Task: estimate the SevenNet-l3i5 (machine-learned potential) result for tetragonal Ca$_3$CuN$_2$O in P4/mmm (+2% [001] uniaxial strain).
Answer: volume 15.5 Å³/atom

Q: What does DFT-PBEsol give for rhombohedral ordered Mn$_3$Si$_{1.5}$Ge$_{0.5}$ in R3m (pressure: 3 GPa)?
A: The change in volume is -1.515 %.

Task: estimate the PET-OMat-S (machine-learned potential) result for tetragonal Fe$_2$Mn$_5$Pt$_7$ in P4/mmm (remark: not the ground state).
Answer: elastic constant C11 138.3 GPa, elastic constant C12 200.1 GPa, elastic constant C13 117.0 GPa, elastic constant C33 213.9 GPa and elastic constant C44 82.74 GPa

Task: estimate the r2SCAN+D3(BJ) result for monoclinic C$_6$H$_4$ClNO in P2$_1$ (pressure: 1 GPa).
Answer: longest distance from H to its first shell of neighbours 1.081 Å

Task: estimate the DFT (LDA) result for B2 IrTi.
Answer: formation energy -0.79 eV/atom

Task: estimate the DFT-PBEsol result for orthorhombic C$_4$Ti$_3$V in Cmmm.
Answer: formation energy -0.81 eV/atom

Q: What does DFT-r2SCAN give for monoclinic BeBiPSn in Cc?
A: The density is 6.172 g/cm³, the mean distance to the nearest neighbour is 2.369 Å, the lattice constant a is 8.266 Å, the lattice constant b is 8.270 Å, the lattice constant c is 7.058 Å and the β of the conventional cell is 124.9 °.

Task: estimate the SevenNet-0+D3(BJ) (machine-learned potential) result for C6H6Al2F2O4 in P-1 (remark: without LO-TO splitting).
Answer: highest zone-center phonon frequency 3272 cm-1

Task: estimate the DFT-HSE06 result for triclinic Cd$_2$Ga$_2$Sn$_3$ in P1.
Answer: calculated band gap 0.00 eV

Task: estimate the PET-OMAD-S (machine-learned potential) result for hexagonal CsCuSe in P6$_3$/mmc (in the TlCuSe lattice).
Answer: elastic constant C44 38.92 GPa, Poisson's ratio (Hill average) 0.285, longitudinal speed of sound in a polycrystal 4.416 km/s, transverse speed of sound in a polycrystal 2.421 km/s and elastic Debye temperature 283.4 K

Q: What does DFT-r2SCAN give for orthorhombic Sn$_3$Ta$_2$Ti$_3$Zr in Amm2?
A: The density of states within about 0.2 eV of the Fermi level is 0.545 states/eV per atom, the shear modulus (Hill average) is 44.59 GPa, the Young's modulus (Hill average) is 120.9 GPa, the Poisson's ratio (Hill average) is 0.355, the longitudinal speed of sound in a polycrystal is 4.691 km/s and the transverse speed of sound in a polycrystal is 2.224 km/s.

Q: What does r2SCAN+D3(BJ) give for LuBiO4 in I41/a?
A: The formation energy is -2.23 eV/atom.

Task: estimate the rVV10 result for monoclinic HfNb$_2$S$_8$Ta in C2/m (+1% isotropic strain within the (100) plane).
Answer: volume 20.8 Å³/atom

Task: estimate the GAM result for Zr5Se4 in I4/m (+2% uniaxial strain along [110], other dimensions held).
Answer: density of states within about 0.2 eV of the Fermi level 0.656 states/eV per atom

Task: estimate the DFT-r2SCAN result for CsRbAu6Se4 in Cm.
Answer: density 9.217 g/cm³, mean distance to the nearest neighbour 2.677 Å, lattice constant a 17.90 Å, lattice constant b 3.842 Å, lattice constant c 9.294 Å and β of the conventional cell 104.7 °

Task: estimate the optB88-vdW result for Pb2AlNbO6 in Fm-3m.
Answer: calculated smallest direct gap 2.779 eV

Task: estimate the MACE-MPA-0 (machine-learned potential) result for CsCl-type CoSi in Pm-3m (-1.5% isotropic strain within the (001) plane).
Answer: energy relative to the unstrained cell 1.682 meV/atom and mean in-plane stress, positive in tension -1.542 GPa

Task: estimate the DFT-PBEsol result for SmCuO2 in R-3m.
Answer: net magnetic moment 1.25 μB/atom

Task: estimate the DD-PBE0 result for triclinic PS$_4$Sr in P-1.
Answer: calculated smallest direct gap 3.704 eV

Task: estimate the HSE06@PBE result for SnSi7 in I-42m (on the lattice of GeSi7).
Answer: calculated smallest direct gap 1.063 eV

Q: What does DFT-r2SCAN give for orthorhombic Nb$_4$Ta$_5$ in Fmmm (under uniaxial strain of -2.25% in the [010] direction, other dimensions fixed)?
A: The mean distance to the nearest neighbour is 2.823 Å, the shortest distance from Ta to its first shell of neighbours is 2.824 Å and the longest distance from Ta to its first shell of neighbours is 2.862 Å.

Q: What does vdW-DF3-opt1 give for hexagonal AsHInRb in P6$_3$mc?
A: The volume is 25.7 Å³/atom.

Q: What does DFT-PBEsol give for orthorhombic BaFeN$_3$ in Pmc2$_1$?
A: The calculated band gap is 0.00 eV.

Q: What does DFT-PBEsol give for trigonal La$_2$LuO$_9$Y$_3$ in P3m1?
A: The mean electron effective mass is 1.02 m_e.

Q: What does PET-OMat-S (machine-learned potential) give for NbOs3 in Pm-3m?
A: The volume is 15.3 Å³/atom.

Task: estimate the PET-MAD-S 1.6 (machine-learned potential) result for rhombohedral Cl$_6$TiZn in R-3.
Answer: elastic constant C44 21.47 GPa, Poisson's ratio (Hill average) 0.232, longitudinal speed of sound in a polycrystal 4.465 km/s, transverse speed of sound in a polycrystal 2.637 km/s and elastic Debye temperature 311.0 K

Q: What does r2SCAN+D3(BJ) give for monoclinic La$_2$O$_7$Ti$_2$?
A: The static dielectric constant is 55.9.
Experiment gives it a static permittivity of 47 ((110) layered perovskite, at microwave frequency).

Q: What does r2SCAN+rVV10 give for rhombohedral Ge$_2$IrPtSi$_2$ in R-3m (+2.4% isotropic strain within the (0001) plane)?
A: The calculated band gap is 0.00 eV.

Q: What does rVV10 give for CuBiSb in I4mm (remark: without LO-TO splitting)?
A: The highest zone-center phonon frequency is 100 cm-1.

Task: estimate the DFT-PBEsol result for orthorhombic ordered Mg$_{0.5}$Hg$_{0.5}$S$_{0.75}$Se$_{0.25}$ in Cmm2.
Answer: volume 24.8 Å³/atom

Task: estimate the EAM (force field) result for Co5CuAl6 in Cmmm (remark: without LO-TO splitting).
Answer: highest zone-center phonon frequency 333 cm-1

Q: What does DFT-r2SCAN give for Fe2Co5Ni3 in P3m1?
A: The net magnetic moment is 1.68 μB/atom.